Simulation summary

hcp titanium
functional: DFT (PBE)
density of states within about 0.2 eV of the Fermi level: 1.046 states/eV per atom
mean Fermi velocity: 2.796 10⁵ m/s

tetragonal CdSnSe₂ (space group P4mm)
functional: r2SCAN+rVV10
remark: doubtful
density of states within about 0.2 eV of the Fermi level: 0.129 states/eV per atom

rhombohedral Hf₃ZrCN₃ (space group R3m), uniaxially strained by -0.5% along [0001]
functional: DFT-LDA
density of states within about 0.2 eV of the Fermi level: 0.274 states/eV per atom
energy relative to the unstrained cell: 0.324 meV/atom
uniaxial stress, positive in tension: -1.889 GPa

rhombohedral Pb₃ZnSe₄ (space group R-3m), under an applied pressure of 6 GPa
functional: PBE+D3
remark: doubtful
density of states within about 0.2 eV of the Fermi level: 0.029 states/eV per atom

trigonal ZrTa₂C₃ (space group P-3m1), +2.4% uniaxial deformation along [0001], cell otherwise fixed
functional: r2SCAN+SOC
density of states within about 0.2 eV of the Fermi level: 0.286 states/eV per atom
energy relative to the unstrained cell: 11.13 meV/atom
uniaxial stress, positive in tension: 12.61 GPa

orthorhombic Ni₂VSi (space group Pmm2)
functional: DFT (r2SCAN)
density of states within about 0.2 eV of the Fermi level: 0.691 states/eV per atom
mean Fermi velocity: 2.841 10⁵ m/s

tetragonal Co₃Ni₃PdZn (space group P4mm)
functional: DFT (PBEsol)
density of states within about 0.2 eV of the Fermi level: 1.202 states/eV per atom
spin polarisation near the Fermi level: -71.31 %
largest spin moment on one atom: 1.724 μB

ZrTe2, sheet
functional: DFT (r2SCAN)
density of states within about 0.2 eV of the Fermi level: 0.232 states/eV per atom

orthorhombic Sr₂PtO₂S₂ (space group Imm2)
functional: LDA+SOC
remark: doubtful
density of states within about 0.2 eV of the Fermi level: 0.113 states/eV per atom

Pt2In3 (space group P-3m1)
functional: DFT (PBE)
density of states within about 0.2 eV of the Fermi level: 0.250 states/eV per atom

hexagonal CuPb₄P₃ (space group P-6m2), under an applied pressure of 1 GPa
functional: DFT (PBE)
density of states within about 0.2 eV of the Fermi level: 0.543 states/eV per atom

MoReS2Te2 (space group P-6m2), at 1.5 GPa
functional: rev-vdW-DF2
density of states within about 0.2 eV of the Fermi level: 0.326 states/eV per atom